formula, system, method, remark, result
H at the Σ3 (112)[1-10] symmetric tilt grain boundary in fcc Rh, one solute atom per 0.71 nm², DFT-PBEsol, the same calculation in r2SCAN missed its lab check, segregation energy from interstitial solution in bulk rhodium to the energetically most favourable site (negative if bound) -0.25 eV
single Ru self-adatom on Ru(0001) under 3% biaxial compression, -, r2SCAN+rVV10, not checked against measurements; functionals disagree on its spin, lowest-barrier direction's hop activation energy 0.315 eV
low-density amorphous InGaZnO₄ (5.24 g/cm³), "O vacancy holding one H (charge 0; as H on metal; the missing O was bonded to 1 In, 1 Ga and 1 Zn; nearest metals Ga at 1.7 Å, Zn at 1.9 Å, Zn at 2.9 Å, In at 3.1 Å and In at 3.6 Å)", DFT-r2SCAN, not checked against measurements; a learned potential made the glass; it may ionize in a larger cell, "standard deviation σ of the entire In, Ga and H hyperfine pattern in ESR 448.7 mT; square root of the second central moment of the full EPR spectrum due to In, Ga and H hyperfine interactions without the nucleus contributing most 54.0 mT; participation ratio (PR) of the spin density as a fraction of a roughly 170-atom cell 0.048"
In2O3 (Ia-3) with Sn on 1.56% of the In sites (4.8×10²⁰ cm⁻³), "periodic array of neutral dopants, site beside 6 O, at the undoped r2SCAN lattice, site symmetry -3, no spin-orbit coupling", LAK on r2SCAN geometries, "not checked against measurements; another form is close in energy, and other methods may prefer it", "E_V(doped) − E_V(undoped) with the host cores aligned -0.015 eV; band-unfolding weight of the VBM state 96 %; Sn character of the VBM 0.0 %; CBM energy of the doped crystal relative to the pristine CBM, after alignment at the host cores -0.043 eV; spectral weight P_Km(k) of the conduction band edge state 99 %; proportion of the CBM wavefunction residing on Sn 1.3 %"
bare W(110) surface, "MoCl5 adsorbed on a full inhibitor layer of butanethiol (bound by BuSH → C4H9* + S* + ½ H2; 2.7 per nm²), less one molecule per cell,, surface cell area 1.48 nm²", r2SCAN+rVV10, not checked against measurements, molecular adsorption energy (negative if bound) -5.66 eV
reaction Co(iPr-amd)2(g) + Al(C2H5)3(g) → CoAl(s) + 2 CH3CN(g) + 8 C2H4(g) + 2 HCN(g) + 9/2 H2(g), "iPr-amd: N,N'-diisopropylacetamidinate", ωB97M-V with measured sublimation enthalpies and rev-vdW-DF2's formation energy of the solid, this method missed its lab check, ΔH(298 K) of reaction 10.01 eV
gas-phase reaction MgCp(OiPr) → MgCp + OiPr, -, a collision-limit estimate on ωB97M(2)//PBE0-D3(BJ), not checked against measurements, upper limit of log10 k∞ (k∞ in s⁻¹) at 200 °C -25.6; upper limit of log10 k∞ (k∞ in s⁻¹) at 300 °C -18.0; upper limit of log10 k∞ (k∞ in s⁻¹) at 400 °C -12.6
wurtzite CaO, no external stress, DFT-PBEsol, not checked against measurements; the wurtzite cell's phonons weren't tested, energy relative to the rock-salt phase 179.7 meV per formula unit
a-InGaZnO (In:Ga:Zn = 2:3:1), "O atom (of a hydroxyl; neighbours Ga at 2.05 Å (which has 5 O), Ga at 2.09 Å (6 O), In at 2.38 Å (5 O); H at 0.969 Å; 0.97 Å from the defect) at interstitial H (charge -1; as a hydroxyl; nearest metals Ga at 2.3 Å, Ga at 2.4 Å, Ga at 2.5 Å, In at 2.5 Å and In at 2.8 Å)", LAK on r2SCAN geometries, "such values missed their lab check; a learned potential made the glass; it may ionize in a larger cell; metals trap two of the electrons, and in HSE06 such forms are almost never as stable as charge +1", nuclear quadrupole coupling constant C_Q of ¹⁷O -5.63 MHz; EFG asymmetry parameter η 0.17
elementary step SiF₃* + * → SiF₂* + F* on NiSi₂(111) with Si termination, -, harmonic transition-state theory on RPBE//rev-vdW-DF2, -, "log10 of the forward rate constant in s⁻¹ at 200 °C -0.2; log10 of the forward rate constant in s⁻¹ at 300 °C 2.0; log10 of the forward rate constant in s⁻¹ at 400 °C 3.5; log10 of the reverse rate constant in s⁻¹ at 300 °C, per site at unit coverages 4.9"
gas-phase reaction Nb(SiH3)Cl4 → NbCl4 + SiH3, -, a collision-limit estimate on ωB97M-V//PBE0-D3(BJ), not checked against measurements, upper limit of log10 k∞ (k∞ in s⁻¹) at 200 °C 3.3; upper limit of log10 k∞ (k∞ in s⁻¹) at 300 °C 5.9; upper limit of log10 k∞ (k∞ in s⁻¹) at 400 °C 7.6
gaseous SnCl(NH2)3, name: triamidochlorotin, ωB97X-D3(BJ), -, Hirshfeld atomic charge of Sn 0.67 e; Hirshfeld atomic charge of Cl -0.25 e; Hirshfeld partial charge of each amido group -0.14 e
charge-compensated Y-doped tetragonal Hf₀.₅Zr₀.₅O₂ (P42/nmc) with Y on 12.5% of cation sites and vacancies on 3.12% of O sites, "zero pressure, one Hf₁₄Zr₁₄Y₄O₆₂ SQS", r2SCAN+rVV10, this method missed its lab check, "mean static dielectric constant at fixed strain 32.8; smallest eigenvalue of the static ε_r tensor at zero strain change 24.5; middle principal static relative permittivity at fixed strain 34.3; largest principal low-frequency dielectric constant, clamped (fixed strain) 39.7"
one extra H2O molecule (intact or dissociated into two OH groups) in amorphous In-Ga-Zn-O (In:Ga:Zn = 3:2:1), "at a site beside a void where it rests at charge 0 as two hydroxyls, with O bonded to In at 2.11 Å, In at 2.14 Å, and O bonded to Zn at 1.99 Å, In at 2.06 Å, Fermi level at the conduction band minimum, against water vapour", DFT-HSE06, "a learned potential made the glass; not checked against measurements, and a related check on crystals missed; without dispersion; one site in one model", formation energy of the defect in the 0 charge state -0.89 eV
a-InGaZnO (In:Ga:Zn = 4:2:3), "O atom (bonded to 3 In; 3.98 Å from the defect) at interstitial H (charge -1; as H on metal; nearest metals Zn at 1.8 Å, In at 1.9 Å, Zn at 3.0 Å, Zn at 3.1 Å and In at 3.2 Å)", DFT-r2SCAN, such values missed their lab check; a learned potential made the glass; usually not the lowest form at this charge, nuclear quadrupole coupling constant C_Q of ¹⁷O 5.11 MHz; EFG asymmetry parameter η 0.76
bare amorphous Al2O3, "MoCl5 adsorbed on a full inhibitor layer of (dimethylamino)trimethylsilane (bound by SiMe3(NMe2) → SiC4H12N* + CH3*; 0.9 per nm²), 1.11 nm² cell", transition-state theory on r2SCAN+rVV10, not checked against measurements; one patch of a glass that a learned potential made; with estimated vibrations, "Arrhenius activation energy E_a,des for desorption of the intact molecule, T = 400 °C 1.25 eV; log10 of the pre-exponential factor for molecular desorption in s⁻¹ at 400 °C 18.0; base-10 logarithm of the rate constant for desorption of the intact molecule in s⁻¹ at 250 °C 5.9; base-10 logarithm of the rate constant for desorption of the intact molecule in s⁻¹ at 400 °C 8.6; base-10 logarithm of the rate constant for desorption of the intact molecule in s⁻¹ at 550 °C 10.3"
amorphous In-Ga oxide (In:Ga = 3:1), "In atom (bonded to 6 O; 3.93 Å from the defect) at interstitial H (charge +1; as a hydroxyl; nearest metals In at 2.6 Å, In at 2.7 Å, In at 2.8 Å, Ga at 2.9 Å and In at 3.5 Å)", DFT-r2SCAN, "such values missed their lab check, which had only other elements; a learned potential made the glass", C_Q(¹¹⁵In) -234 MHz; EFG asymmetry parameter η 0.49
low-cristobalite SiO₂(101) (single-silanol coverage: 4.9 nm⁻²), "band of the O-H stretch of OH bonded to Si (one mode per cell) at the reacting site after the step O-H* + SiMe3Cl → O-SiMe2Cl* + CH4, 1.6 nm² surface cell", DFT-PBEsol, the product may have lower forms, mean bond length ⟨r⟩ of the stretching bonds 0.976 angstrom
single Ta adatom on free-standing monolayer h-BN containing a B monovacancy with its 3 edge atoms substituted by O, adatom at its binding site, r2SCAN+rVV10, -, Bader charge of Ta 0.66 e; Hirshfeld-partitioned spin magnetization on Ta 2.66 μ_B; net spin magnetization 3 μ_B; closest Ta–O distance 2.21 angstrom; closest Ta–B distance 2.32 angstrom
diffusion of the As interstitial or interstitialcy along the Σ5 (210)[001] symmetric tilt grain boundary in diamond-cubic Si, net charge 0 e, DD-PBE0, not checked against measurements, ΔE_m ([12̄0]) 1.60 eV
a-InGaZnO (In:Ga:Zn = 3:1:1), "O atom (bonded to 2 In, 1 Ga and 1 Zn at 1.98 to 2.31 Å), pristine, quenched model 2", LAK on r2SCAN geometries, such values missed their lab check; a learned potential made the glass, nuclear quadrupole coupling constant C_Q of ¹⁷O 3.48 MHz
chlorinated (110) surface of rutile TiO₂ bearing 2.6 Cl/nm² at terminal sites and 2.6 Cl/nm² at bridging sites, "etch step *TiCl2 + *O + HF(g) + H2O(g) → *TiCl2-F + *O-H + H2O(g) (HF splitting its H-F bond over TiCl2 and O, with H2O as the proton's relay), reactant geometry around one Ti of the site: r(Ti-O) = 1.83, 1.84, 1.96, 2.01 Å, r(Ti-Cl) = 2.47, 2.50 Å, in-plane cell area 1.15 nm²", r2SCAN+rVV10, not checked against measurements; a barrierless path may exist; a higher saddle may lie on the way; includes the strain of a crowded layer; other bonds change too; sensitive to the slab's thickness; the barrier may be largely the molecule's release from another site; the saddle covers only a later part of the step, largest cumulative energy rise from any state to a later one on the reaction and desorption pathway 1.69 eV
bare Cu(111) surface, "H2O adsorbed on a full inhibitor layer of 2,2,6,6-tetramethyl-3,5-heptanedione (enol) (bound by Hthd → C11H19O2* + ½ H2; 1.3 per nm²), surface cell area 1.48 nm²", r2SCAN+rVV10, this method missed its lab check on layers' densities and losses; includes a rearrangement of the surface, molecular adsorption energy (negative if bound) -0.71 eV
reaction Ni(tmeda)* → Ni* + tmeda* on Al/Ni-terminated NiAl(110), tmeda: tetramethylethylenediamine, rev-vdW-DF2, DFT didn't follow the whole path, "breaking Ni-N bond distance at the TS 2.78 angstrom; abs(ν_imag) at the TS, rigid slab 34 cm⁻¹; net Bader charge of the adsorbate at the transition state -0.77 e; ΔE_ZPE‡ for the forward reaction -0.06 eV"